First-principles data

clean TiN(100) surface, ZrCl4 adsorbed, surface cell area 1.16 nm² by optB88-vdW//r2SCAN+rVV10 (remark: not checked against measurements) => molecular adsorption energy (negative if bound) -3.54 eV
amorphous Si3N4 with 4.3 NH2 and 4.3 NH per nm², tricarbonyl(cycloheptatriene)molybdenum adsorbed on a full inhibitor layer of acetic acid (bound by AcOH + NH2* → C2H3O2* + NH3; 4.3 per nm²), 1.16 nm² cell by optB88-vdW//r2SCAN+rVV10 (remark: not checked against measurements; one patch of a glass that a learned potential made; the slab has a lower form) => molecular adsorption energy (negative if bound) -1.07 eV
bare Ru(0001), bis(ethylcyclopentadienyl)ruthenium adsorbed on a full inhibitor layer of N,N-dimethylaniline (bound by PhNMe2 → C8H10N* + ½ H2; 1.9 per nm²), less one molecule per cell,, 1.57 nm² cell by r2SCAN+rVV10 (remark: not checked against measurements) => molecular adsorption energy (negative if bound) -1.16 eV
amorphous SiO2 with 4.1 OH per 100 Å² of surface, MoO2Cl2 adsorbed on a full inhibitor layer of tris(dimethylamino)(methyl)silane (bound by SiMe(NMe2)3 + H* → SiC5H15N2* + C2H7N; 1.4 per nm²), less one molecule per cell,, surface cell area 1.45 nm² by r2SCAN+rVV10 (remark: not checked against measurements; one patch of a glass that a learned potential made; the slab has a lower form) => molecular adsorption energy (negative if bound) -0.91 eV
amorphous Al2O3 with 7.2 OH per nm², benzaldehyde adsorbed, 1.11 nm² cell by rev-vdW-DF2//r2SCAN+rVV10 (remark: not checked against measurements; one patch of a glass that a learned potential made; the slab has a lower form) => molecular adsorption energy (negative if bound) -1.08 eV
amorphous HfO2 with 6.7 OH per nm², bis(ethylcyclopentadienyl)ruthenium adsorbed on a full inhibitor layer of ethanol (bound by EtOH + OH* → C2H5O* + H2O; 5.9 per nm²), less one molecule per cell,, 1.19 nm² cell by optB88-vdW//r2SCAN+rVV10 (remark: not checked against measurements; one patch of a glass that a learned potential made) => molecular adsorption energy (negative if bound) -1.16 eV
bare platinum(111), MoCl5 adsorbed on a full inhibitor layer of acetic acid (bound by AcOH → C2H3O2* + ½ H2; 7.2 per nm²), surface cell area 1.67 nm² by r2SCAN+rVV10 (remark: not checked against measurements; the adsorbed precursor is ionized, so this holds only at about one per cell) => molecular adsorption energy (negative if bound) -1.54 eV
bare copper(111), H2 adsorbed on a full inhibitor layer of ethanol (bound by EtOH → C2H5O* + ½ H2; 4.7 per nm²), surface cell area 1.48 nm² by r2SCAN+rVV10 (remark: this method missed its lab check on layers' densities and losses) => molecular adsorption energy (negative if bound) -0.02 eV
bare molybdenum(110), tetrakis(dimethylamido)molybdenum adsorbed on a full inhibitor layer of (dimethylamino)trimethylsilane (bound by SiMe3(NMe2) → SiC5H14N* + ½ H2; 2.0 per nm²), less one molecule per cell,, surface cell area 1.54 nm² by rev-vdW-DF2//r2SCAN+rVV10 (remark: not checked against measurements) => molecular adsorption energy (negative if bound) -2.70 eV
bare tungsten(110), MoO2Cl2 adsorbed on a full inhibitor layer of butylphosphonic acid (bound by BuPO3H2 → PC4H10O3* + ½ H2; 5.4 per nm²), less one molecule per cell,, surface cell area 1.48 nm² by r2SCAN+rVV10 (remark: not checked against measurements; it binds more strongly between the inhibitors; the adsorbed precursor is ionized, so this holds only at about one per cell; the reference layer relaxed to a lower form) => molecular adsorption energy (negative if bound) -1.49 eV
bare iridium(111), HfCl4 adsorbed, surface cell area 1.02 nm² by rev-vdW-DF2//r2SCAN+rVV10 (remark: this method missed its lab check on desorption) => molecular adsorption energy (negative if bound) -1.74 eV